Simulation summary

With DFT-PBEsol, we obtain for Nb3TaC3Si in P3m1, No. 156 (lattice parameters set to Nb3VC3Si values) a near-Fermi-level density of states (DOS, window half-width ≈ 0.4 eV) of 0.422 states/eV per atom. With DFT-PBE, we obtain for SrPdZnGe2 in I-4m2, No. 119 (-1.5% [100] uniaxial strain) (remark: doubtful) a near-Fermi-level density of states (DOS, window half-width ≈ 0.2 eV) of 0.347 states/eV per atom and a strain-induced change in total energy of 1.488 meV atom⁻¹.